DFT results

Crystal & Symmetry & System & Method & E_surf [J m⁻²] \\
\hline
Nb3CN & Fddd, No. 70 & (100) face & r2SCAN & 2.0 \\
indium monoantimonide-I & - & (311) face & r²SCAN+rVV10 & 0.6 \\
CsIn2SbAs & Pmmn, No. 59 & (102) face & r²SCAN+rVV10 & 0.4 \\
Zn2HfTiN4 (zinc hafnium titanium nitride) & Cc, No. 9 & (201) face & PBEsol & 1.3 \\
CdIn2SnAs4 (cadmium indium tin arsenide) & I-4, No. 82 & (121) face & r²SCAN+rVV10 & 0.7 \\
Mo3SiC & Cmcm & (130) surface & r2SCAN & 1.4 \\
intermetallic Nb6PtAl & Pm-3, No. 200 & (312) face & r2SCAN & 2.4 \\
Na2MgMnF6 (sodium magnesium manganese fluoride) & Pna2_1, No. 33 & (100) face & r²SCAN+U & 0.7 \\
Ca4LaBiTa2O12 & P2_1, No. 4 & (001) face & r2SCAN & 0.9 \\
intermetallic Mg2Zn3Ga & P6_3/mmc, No. 194 & (20-21) face & r2SCAN & 0.8 \\
LiAgPbSiS4 & I-4, No. 82 & (110) face & r²SCAN+rVV10 & 0.6 \\
Zr3Ni2AlN (zirconium nickel aluminum nitride) & Fd-3m, No. 227 & (100) face, no spin & r2SCAN & 2.3 \\
ScHfZrN3 (scandium hafnium zirconium nitride) & I4mm, No. 107 & (001) face & r2SCAN & 1.5 \\
Ti4NbC3N2 & I4/mmm & (110) surface & r2SCAN & 1.6 \\
Li17Mg5Pd7Ge7Te4 & R3m, No. 160 & (0001) face & r²SCAN+rVV10 & 0.4 \\
Li4ZnGa2 & R-3m & (20-25) surface & r2SCAN & 0.7 \\
TlYTe4 (thallium yttrium telluride) & P4/nmm, No. 129 & (111) face & r²SCAN+rVV10 & 0.4 \\
TiVC2 (titanium vanadium carbide) & P6_3/mmc, No. 194 & (10-12) face & r2SCAN & 2.3 \\
V6IrSi (vanadium iridium silicide) & P-4m2, No. 115 & (210) face & r2SCAN & 2.9 \\
intermetallic Zr6Os2Ir & I4/mmm, No. 139 & (110) face & r2SCAN & 1.7 \\
DyNiSb2 (dysprosium nickel antimonide) & P4/nmm, No. 129 & (102) face, no spin & r2SCAN & 0.9 \\
orthorhombic Sr2Si & Pnma & (001) surface & r2SCAN & 0.6 \\
MgHgZn2S4 & I-42m & (103) surface & r2SCAN & 0.6 \\
intermetallic RaSn & Cmcm, No. 63 & (010) face & r2SCAN & 0.3 \\